a 5-atom Cu cluster on bare bixbyite In2O3(111), lowest form found, unreacted with the surface by GGA-PBEsol (remark: the same calculation in r2SCAN+rVV10 missed its lab check; rests on an intact structure that is metastable against reacting with the surface) => energy to split into supported clusters of 3 and 2 atoms 0.86 eV
H adatom on Si-terminated C54-TiSi$_{2}$(111) with 15.4 preadsorbed Si atoms per nm², 1.82 nm² cell by optB88-vdW//rev-vdW-DF2 (remark: the same calculation in rev-vdW-DF2 missed its lab check on clean surfaces; the surface itself rearranges; the layer rearranges into a lower form than its reference; the layer is metastable) => E$_{f}$ [reference species: H$_{2}$(g)] -0.73 eV
a free-standing (110) film of 5 cation layers cut from polar orthorhombic (Pmn21) HfO2, indexed on a 3.4 × 5.1 × 3.8 Å cell, at +1.5% biaxial strain, bare by r²SCAN+rVV10 (remark: not checked against measurements) => polar displacement at the film center normalized to the bulk value (along the bulk polar direction) 102 %, magnitude of the in-plane cation–anion polar displacement at the film center 0.336 Å, abs. OOP polar displacement, cations vs. anions, film center 0.000 Å
an isolated pair of neutral Sc and Ti atoms, lowest electronic state found, relative to the separate atoms by scalar-relativistic LDA (remark: not checked against measurements) => interaction energy at a separation of 0.2 Å 8834.1 eV, interaction energy at a separation of 0.25 Å 5551.4 eV, interaction energy at a separation of 0.3 Å 3635.9 eV, interaction energy at a separation of 0.35 Å 2457.8 eV, interaction energy at a separation of 0.4 Å 1709.6 eV, interaction energy at a separation of 0.45 Å 1228.9 eV
amorphous SiO$_{2}$ with a surface Si-CH$_{3}$ density of 4.1 nm⁻², C atom (bonded to 2 H, C and Al; one of 3 alike) of intact adsorbed AlEt3, coverage 0.69 per nm² by r²SCAN ΔSCF on r²SCAN+rVV10 geometries (remark: its lab check passed, but had no case like this; one small patch, and a learned potential made the glass; at best metastable, as a reacted form is lower) => C 1s core-electron binding energy (CEBE) from the adsorbate-free substrate's vacuum level on a scale anchored to one measured line 287.63 eV
substitutional Ag impurity at a lattice site 2.5 Å beneath the (110) surface of Cu by rev-vdW-DF2 => Ag height above the topmost atoms of the clean surface -2.43 Å, off-centre displacement of the silver atom 0.04 Å, nearest-neighbor Ag–Cu distance 2.58 Å, Bader effective charge of Ag -0.17 e, maximum host-atom displacement Δr$_{max}$ 0.15 Å
single Al atom on freestanding monolayer 1H-MoS$_{2}$ with a V_Mo defect by HSE06+rVV10 on r²SCAN+rVV10 geometries (remark: the same calculation in r2SCAN+rVV10 missed its lab check) => maximum binding energy over all sites, relative to the free atom (positive = bound) 8.74 eV, energy relative to an adatom on the pristine sheet at its deepest site -7.06 eV
clean TiN(100), reaction RuCp2 → C10H9Ru* + H* (by C-H scission, with the H going to the surface's N; RuCp2 = bis(cyclopentadienyl)ruthenium) at a full inhibitor layer of acetic acid (bound by AcOH → C2H3O2* + ½ H2; 5.6 per nm²), less one molecule per cell,, 1.78 nm² cell, gas at 10 Pa by transition-state theory on rev-vdW-DF2//r²SCAN+rVV10 (remark: not checked against measurements; the product can fall back, so it assumes a further step that takes 1 s; with estimated vibrations) => log10(r$_{net}$ / s⁻¹) per site at 150 °C, competing reactions neglected -21.1, log10(r$_{net}$ / s⁻¹) per site at 250 °C, competing reactions neglected -19.4, log10(r$_{net}$ / s⁻¹) per site at 350 °C, competing reactions neglected -18.2
the gas-phase dissociative electron attachment e⁻ + TaH2F3 → TaHF3⁻ + H by PBE0-D3(BJ)//ωB97X-D3(BJ) (remark: not checked against measurements) => reaction threshold energy from thermochemistry at 0 K 1.67 eV
gas-phase reaction Cu(nacnac)(OH2) → Cu(nacnac) + H2O, nacnac: N,N'-dimethyl-2,4-pentanediiminato by a collision-limit estimate on CCSD(T)//PBE0-D3(BJ) (remark: not checked against measurements; at the collision or kT/h limit) => upper bound on log10(k∞/s⁻¹) at 200 °C 13.0
aqueous [MoCl$_{2}$(OH)$_{2}$(H$_{2}$O)$_{2}$]⁻ ion, octahedral, quartet by ωB97M-V/SMD//B3LYP-D4 with 12 explicit outer waters => net intrinsic atomic orbital charge of the outer-sphere water molecules -0.17 e
P42/nmc-phase ZrO$_{2}$ whose cation sites are 12.5% La and whose O sites are 3.12% vacant, the vacancies compensating the dopant, stress-free, one quasi-random Zr28La4O62 cell by r²SCAN+rVV10 => effective number of nearest neighbors of La 7.6, average length of bonds to La 2.436 Å, effective number of nearest neighbors of Zr 6.7, average length of bonds to Zr 2.158 Å, effective number of nearest neighbors of O 3.4, average length of bonds to O 2.176 Å
native-oxide model for ruthenium consisting of a disordered RuO$_{2}$ layer on Ru(0001) with 3.8 OH per square nanometre, reaction O-H* + Ru(EtCp)2 → O-Ru(EtCp)* + EtCpH (Ru(EtCp)2 = bis(ethylcyclopentadienyl)ruthenium) at a full inhibitor layer of (dimethylamino)trimethylsilane (bound by SiMe3(NMe2) + H* → SiC3H9* + C2H7N; 2.5 per nm²), less one molecule per cell,, 1.57 nm² cell, gas at 10 Pa by transition-state theory on rev-vdW-DF2//r²SCAN+rVV10 (remark: not checked against measurements; an unconfirmed saddle; its electronic state is in doubt; one patch of a glass that a learned potential made; with estimated vibrations) => decadic logarithm of the rate coefficient in s⁻¹ for reaction out of the adsorbed state at 250 °C -10.7
beta-Si$_{3}$N$_{4}$, (Si$_\text{N}$ + B$_\text{Si}$) complex, charge +2, C1 symmetry by r²SCAN => interatomic distance d_B–N from the defect B, averaged over 2 adjacent N atoms 1.452 Å, total magnetic moment (spin contribution) 0 μ_B
GaN, Cl$_\text{i}$ center, in the lowest form on its migration path by HSE (remark: a rival form or path lies close; not checked against measurements) => relaxation volume in charge state -1 with the Fermi level at the valence band maximum 21.3 Å3, defect relaxation volume in charge state -1 at E$_{F}$ = E$_{CBM}$ 15.2 Å3
reaction Me-amd* → CH3NC(CH3)NCH2* + H* on Rh(111), Me-amd: N,N'-dimethylacetamidinate by r²SCAN+rVV10//rev-vdW-DF2 (remark: the same calculation in rev-vdW-DF2 missed its lab check; the slab's lower magnetic state isn't used) => activation energy (E$_{a}$) relative to the adsorbed reactant state 0.43 eV